Computed values

PuOs2Ge2 in I4/mmm by PET-OMat-S (machine-learned potential) -> minimum optical phonon frequency ω_min at the Γ point (imaginary modes negative) 75.28 cm-1